Hf2NiRh5 (P4/mmm, #123), element: Ni by r2SCAN -> average screening contribution to the Ni 2p3/2 shift -0.43 eV